Simulation summary

With SG4, we obtain for Zr<sub>6</sub>GaSi in #200 a density of states within about 0.2 eV of the Fermi energy of 1.234 states/eV per atom. Calculations on CdI2-type PdTe<sub>2</sub> with HSE06 hybrid DFT yield a density of states within about 0.2 eV of the Fermi energy of 0.379 states/eV per atom and an avg. Fermi velocity v<sub>F</sub> of 7.094 10⁵ m/s. Calculations on MgMnCo<sub>2</sub> in #123 (-0.75% biaxial strain in the (001) plane) with TM yield a density of states within about 0.2 eV of the Fermi energy of 0.754 states/eV per atom, an avg. Fermi velocity v<sub>F</sub> of 2.329 10⁵ m/s, a spin polarization near E<sub>F</sub> of 40.62 %, a largest atomic spin magnetic moment of 2.096 Bohr magnetons, an E(ε) − E(0) of 1.030 meV/atom and a mean in-plane stress σ<sub>∥</sub> (positive = tensile) of -1.410 GPa. With SCAN, we obtain for L10 TaIr a density of states within about 0.2 eV of the Fermi energy of 0.675 states/eV per atom and an avg. Fermi velocity v<sub>F</sub> of 6.802 10⁵ m/s. With DFT (PBEsol), we obtain for ZrGaIn2 in I4/mmm, No. 139 a density of states within about 0.2 eV of the Fermi energy of 0.307 states/eV per atom, an avg. Fermi velocity v<sub>F</sub> of 7.080 10⁵ m/s, a Hill-averaged shear modulus G<sub>H</sub> of 63.60 GPa, a Young's modulus (Voigt–Reuss–Hill average) of 156.2 GPa, an elastic modulus C<sub>11</sub> of 162.0 GPa and an elastic modulus C<sub>12</sub> of 89.79 GPa. With DFT-LDA, we obtain for ScMoB<sub>2</sub> in #38 a density of states within about 0.2 eV of the Fermi energy of 0.373 states/eV per atom and an avg. Fermi velocity v<sub>F</sub> of 4.325 10⁵ m/s. With HSE06 hybrid DFT, we obtain for GaIn<sub>3</sub>As<sub>4</sub> in #10 (at 6 GPa) a density of states within about 0.2 eV of the Fermi energy of 0.259 states/eV per atom. Calculations on MgPt<sub>2</sub>Zn<sub>2</sub>Ga<sub>2</sub> in #166 with SCAN yield a density of states within about 0.2 eV of the Fermi energy of 0.227 states/eV per atom. With DFT-LDA, we obtain for Hf2GaPb3 in P-4m2 (at 3 GPa) a density of states within about 0.2 eV of the Fermi energy of 0.641 states/eV per atom. With DFT (PBEsol), we obtain for PdMnO2 in R-3m (on the lattice of PdCoO2) a density of states within about 0.2 eV of the Fermi energy of 0.444 states/eV per atom, an avg. Fermi velocity v<sub>F</sub> of 2.925 10⁵ m/s, a spin polarization near E<sub>F</sub> of -60.93 % and a largest atomic spin magnetic moment of 1.940 Bohr magnetons. With DFT (PBEsol), we obtain for BaGa<sub>5</sub> in #191 a density of states within about 0.2 eV of the Fermi energy of 0.473 states/eV per atom, a Drude ħω_p (rms average over x, y and z) of 6.040 eV, an ab-plane unscreened plasma frequency of 7.013 eV, a bare c-axis plasma frequency ω<sub>p</sub>,c of 3.325 eV, a directionally averaged resistivity–mean free path product of 11.79 10⁻¹⁶ Ω m² and a product of resistivity and electron mean free path in the ab plane of 9.242 10⁻¹⁶ Ω m². With DFT-LDA, we obtain for ScPtLi<sub>2</sub> in #123 (at 10 GPa) a density of states within about 0.2 eV of the Fermi energy of 0.525 states/eV per atom and an avg. Fermi velocity v<sub>F</sub> of 4.460 10⁵ m/s.